Calculated properties

crystal	system	functional	remark	result
indium gallium oxide (amorphous, 1 In per 5 Ga)	In atom (bonded to 6 O; 3.74 Å from the defect) at an O vacancy holding two H (charge 0; as two H on metals; the missing O was bonded to 1 In and 2 Ga; nearest metals Ga at 2.0 Å, In at 2.0 Å, Ga at 2.4 Å, Ga at 3.0 Å and Ga at 3.2 Å)	HSE06 on r2SCAN geometries	such values missed their lab check, which had only other elements; a learned potential made the glass; the sign means little, as η is near 1	¹¹⁵In quadrupolar coupling constant C_Q 235 MHz
amorphous indium gallium zinc oxide with an atomic ratio of In:Ga:Zn = 4:1:1	In atom (bonded to 5 O; 2.60 Å from the defect) at two interstitial H from a split H2 (charge 0; as one H on metal and a hydroxyl; the metals nearest to either H are In at 1.8 Å, In at 2.6 Å, In at 2.6 Å, In at 2.6 Å and In at 2.7 Å)	LAK on r2SCAN geometries	such values missed their lab check, which had only other elements; a learned potential made the glass	¹¹⁵In quadrupolar coupling constant C_Q 237 MHz
a-InGaZnO₄ (cooling rate 3 K/ps)	In atom (bonded to 6 O; 3.95 Å from the defect) at an O vacancy holding one H (charge -1; as H on metal; the missing O was bonded to 1 In, 1 Ga and 1 Zn; nearest metals Ga at 1.6 Å, In at 1.9 Å, Zn at 1.9 Å, Ga at 3.2 Å and In at 3.5 Å)	LAK on r2SCAN geometries	such values missed their lab check, which had only other elements; a learned potential made the glass; metals trap two of the electrons, and in HSE06 such forms are almost never as stable as charge +1; includes a lasting rearrangement of the glass; the sign means little, as η is near 1	¹¹⁵In quadrupolar coupling constant C_Q 109 MHz
amorphous indium gallium zinc oxide with an atomic ratio of In:Ga:Zn = 5:1:6	In atom (bonded to 5 O; 3.31 Å from the defect) at interstitial H (charge +1; as a hydroxyl; nearest metals Ga at 2.6 Å, In at 2.7 Å, In at 2.8 Å, In at 2.9 Å and Zn at 3.3 Å)	HSE06 on r2SCAN geometries	such values missed their lab check, which had only other elements; a learned potential made the glass	¹¹⁵In quadrupolar coupling constant C_Q 286 MHz
amorphous In₂O₃	In atom (bonded to 6 O; 3.55 Å from the defect) at an O vacancy with one H 3.8 Å away (charge -1; as H on metal; the missing O was bonded to 3 In; the metals nearest to the vacant site are In at 1.8 Å, In at 1.9 Å, In at 2.2 Å, In at 3.5 Å and In at 3.5 Å)	LAK on r2SCAN geometries	such values missed their lab check, which had only other elements; a learned potential made the glass; it may ionize in a larger cell; metals trap two of the electrons, and in HSE06 such forms are almost never as stable as charge +1	¹¹⁵In quadrupolar coupling constant C_Q 200 MHz
indium zinc oxide (amorphous, 2 In per 1 Zn)	In atom (bonded to 5 O; 3.02 Å from the defect) at interstitial H (charge -1; as a hydroxyl; nearest metals In at 2.5 Å, Zn at 2.5 Å, In at 2.6 Å, In at 2.7 Å and In at 3.0 Å)	HSE06 on r2SCAN geometries	such values missed their lab check, which had only other elements; a learned potential made the glass; it may ionize in a larger cell; metals trap two of the electrons, and in HSE06 such forms are almost never as stable as charge +1	¹¹⁵In quadrupolar coupling constant C_Q 110 MHz
indium gallium oxide (amorphous, 1 In per 2 Ga)	In atom (with a share of the trapped electrons; neighbours O at 2.11, 2.12, 2.24 and 2.24 Å; nearest metal Ga at 2.64 Å; 1.62 Å from the defect) at an O vacancy (charge 0; the missing O was bonded to 2 In and 1 Ga; nearest metals In at 1.6 Å, Ga at 1.8 Å, In at 2.7 Å, Ga at 3.0 Å and Ga at 3.3 Å)	HSE06 on r2SCAN geometries	such values missed their lab check, which had only other elements; a learned potential made the glass	¹¹⁵In quadrupolar coupling constant C_Q -234 MHz; quadrupolar asymmetry parameter ηQ 0.59
amorphous In-Ga oxide (In:Ga = 2:1)	In atom (bonded to 5 O at 2.08 to 2.16 Å), defect-free, quenched sample 7	HSE06 on r2SCAN geometries	such values missed their lab check, which had only other elements; a learned potential made the glass	¹¹⁵In quadrupolar coupling constant C_Q 123 MHz
amorphous indium gallium zinc oxide with an atomic ratio of In:Ga:Zn = 10:1:1	In atom (bonded to 5 O; to 6 O without the defect; 2.17 Å from the defect) at an O vacancy (charge 0; the missing O was bonded to 3 In; nearest metals In at 2.1 Å, In at 2.2 Å, In at 2.8 Å, In at 3.6 Å and In at 3.6 Å)	HSE06 on r2SCAN geometries	such values missed their lab check, which had only other elements; a learned potential made the glass; it may ionize in a larger cell; includes a lasting rearrangement of the glass	¹¹⁵In quadrupolar coupling constant C_Q 265 MHz
indium zinc oxide (amorphous, 1 In per 1 Zn)	In atom (bonded to 6 O; 2.49 Å from the defect) at interstitial H (charge -1; as a hydroxyl; nearest metals In at 2.5 Å, In at 2.7 Å, In at 2.8 Å, In at 2.8 Å and In at 3.1 Å)	DFT-r2SCAN	such values missed their lab check, which had only other elements; a learned potential made the glass; it may ionize in a larger cell; metals trap two of the electrons, and in HSE06 such forms are almost never as stable as charge +1	¹¹⁵In quadrupolar coupling constant C_Q 189 MHz; quadrupolar asymmetry parameter ηQ 0.67
amorphous indium gallium zinc oxide with an atomic ratio of In:Ga:Zn = 3:1:2	In atom (bonded to 6 O; to 5 O without the defect; 3.57 Å from the defect) at interstitial H (charge -1; as H on metal; nearest metals In at 1.9 Å, In at 2.0 Å, Zn at 2.3 Å, Zn at 2.8 Å and In at 3.2 Å)	HSE06 on r2SCAN geometries	such values missed their lab check, which had only other elements; a learned potential made the glass; usually not the lowest form at this charge	¹¹⁵In quadrupolar coupling constant C_Q -378 MHz
indium zinc oxide (amorphous, 5 In per 1 Zn)	In atom (bonded to 6 O; 2.74 Å from the defect) at an O vacancy holding one H (charge +1; as H on metal; the missing O was bonded to 4 In; nearest metals In at 2.0 Å, In at 2.4 Å, In at 2.5 Å, In at 2.7 Å and Zn at 3.1 Å)	DFT-r2SCAN	such values missed their lab check, which had only other elements; a learned potential made the glass	¹¹⁵In quadrupolar coupling constant C_Q 262 MHz; quadrupolar asymmetry parameter ηQ 0.59
amorphous indium gallium zinc oxide with an atomic ratio of In:Ga:Zn = 3:2:1	In atom (bonded to 6 O; 3.81 Å from the defect) at an O vacancy (charge 0; the missing O was bonded to 2 In and 1 Ga; nearest metals In at 1.7 Å, In at 1.9 Å, Ga at 2.6 Å, Ga at 3.1 Å and Ga at 3.4 Å)	LAK on r2SCAN geometries	such values missed their lab check, which had only other elements; a learned potential made the glass	¹¹⁵In quadrupolar coupling constant C_Q -160 MHz
indium gallium oxide (amorphous, 1 In per 1 Ga)	In atom (bonded to 6 O; 3.52 Å from the defect) at an O vacancy holding one H (charge +1; as H on metal; the missing O was bonded to 3 In and 1 Ga; nearest metals In at 2.0 Å, In at 2.1 Å, Ga at 2.4 Å, In at 2.6 Å and In at 3.8 Å)	DFT-r2SCAN	such values missed their lab check, which had only other elements; a learned potential made the glass	¹¹⁵In quadrupolar coupling constant C_Q -78 MHz; quadrupolar asymmetry parameter ηQ 0.49
indium zinc oxide (amorphous, 1 In per 2 Zn)	In atom (neighbours O at 2.11, 2.11, 2.14 and 2.19 Å; H at 1.88 Å; nearest metal Zn at 2.88 Å; 1.88 Å from the defect) at interstitial H (charge -1; as H on metal; nearest metals In at 1.9 Å, Zn at 2.0 Å, In at 2.2 Å, In at 3.2 Å and In at 3.2 Å)	LAK on r2SCAN geometries	such values missed their lab check, which had only other elements; a learned potential made the glass; usually not the lowest form at this charge	¹¹⁵In quadrupolar coupling constant C_Q 245 MHz; quadrupolar asymmetry parameter ηQ 0.55
indium gallium oxide (amorphous, 3 In per 1 Ga)	In atom (bonded to 6 O at 2.12 to 2.36 Å) (the lower in coupling of 2 such), undefected host, quenched structure no. 6	DFT-r2SCAN	such values missed their lab check, which had only other elements; a learned potential made the glass	¹¹⁵In quadrupolar coupling constant C_Q -152 MHz; quadrupolar asymmetry parameter ηQ 0.69
amorphous indium gallium zinc oxide with an atomic ratio of In:Ga:Zn = 5:1:3	In atom (bonded to 6 O; 3.72 Å from the defect) at an O vacancy (charge +2; the missing O was bonded to 3 In and 1 Zn; nearest metals Zn at 2.1 Å, In at 2.5 Å, In at 2.6 Å, In at 2.8 Å and Zn at 3.1 Å)	HSE06 on r2SCAN geometries	such values missed their lab check, which had only other elements; a learned potential made the glass; includes a lasting rearrangement of the glass	¹¹⁵In quadrupolar coupling constant C_Q -255 MHz
amorphous In-Ga-Zn oxide (In:Ga:Zn = 2:3:1)	In atom (bonded to 5 O; 3.94 Å from the defect) at interstitial H (charge +1; as a hydroxyl; nearest metals Ga at 2.6 Å, Ga at 2.6 Å, In at 2.7 Å, Zn at 2.8 Å and Ga at 2.8 Å)	HSE06 on r2SCAN geometries	such values missed their lab check, which had only other elements; a learned potential made the glass; includes a lasting rearrangement of the glass	¹¹⁵In quadrupolar coupling constant C_Q -330 MHz
indium zinc oxide (amorphous, 1 In per 3 Zn)	In atom (bonded to 5 O; to 6 O without the defect; 2.20 Å from the defect) at an O vacancy (charge 0; the missing O was bonded to 1 In and 3 Zn; nearest metals Zn at 1.8 Å, Zn at 1.9 Å, In at 2.2 Å, Zn at 2.8 Å and Zn at 3.4 Å)	DFT-r2SCAN	such values missed their lab check, which had only other elements; a learned potential made the glass	¹¹⁵In quadrupolar coupling constant C_Q -285 MHz; quadrupolar asymmetry parameter ηQ 0.47
amorphous In-Zn oxide (In:Zn = 1:5)	In atom (bonded to 5 O; to 6 O without the defect; 2.67 Å from the defect) at an O vacancy (charge +2; the missing O was bonded to 2 In and 2 Zn; nearest metals Zn at 2.3 Å, Zn at 2.4 Å, In at 2.4 Å, In at 2.7 Å and Zn at 2.9 Å)	DFT-r2SCAN	such values missed their lab check, which had only other elements; a learned potential made the glass	¹¹⁵In quadrupolar coupling constant C_Q 271 MHz; quadrupolar asymmetry parameter ηQ 0.52
amorphous indium gallium zinc oxide with an atomic ratio of In:Ga:Zn = 1:1:4	In atom (bonded to 6 O; to 5 O without the defect; 3.49 Å from the defect) at interstitial H (charge -1; as a hydroxyl; nearest metals Zn at 2.3 Å, Zn at 2.5 Å, Zn at 2.5 Å, Zn at 2.6 Å and Zn at 2.9 Å)	DFT-r2SCAN	such values missed their lab check, which had only other elements; a learned potential made the glass; metals trap two of the electrons, and in HSE06 such forms are almost never as stable as charge +1; includes a lasting rearrangement of the glass	¹¹⁵In quadrupolar coupling constant C_Q 79 MHz; quadrupolar asymmetry parameter ηQ 0.57
amorphous indium gallium zinc oxide with an atomic ratio of In:Ga:Zn = 1:3:2	In atom (bonded to 4 O; 3.80 Å from the defect) at interstitial H (charge -1; as a hydroxyl; nearest metals Ga at 2.3 Å, Zn at 2.5 Å, Zn at 3.0 Å, In at 3.2 Å and Zn at 3.4 Å)	LAK on r2SCAN geometries	such values missed their lab check, which had only other elements; a learned potential made the glass; metals trap two of the electrons, and in HSE06 such forms are almost never as stable as charge +1	¹¹⁵In quadrupolar coupling constant C_Q -104 MHz
amorphous indium gallium zinc oxide with an atomic ratio of In:Ga:Zn = 3:1:1	In atom (with a share of the trapped electrons; neighbours O at 2.12, 2.19, 2.21, 2.27 and 2.34 Å; nearest metal In at 2.93 Å; 2.08 Å from the defect) at an O vacancy (charge 0; the missing O was bonded to 3 In and 1 Zn; nearest metals In at 2.0 Å, In at 2.1 Å, Zn at 2.5 Å, In at 2.7 Å and Zn at 2.9 Å)	HSE06 on r2SCAN geometries	such values missed their lab check, which had only other elements; a learned potential made the glass; it may ionize in a larger cell	¹¹⁵In quadrupolar coupling constant C_Q -154 MHz; quadrupolar asymmetry parameter ηQ 0.11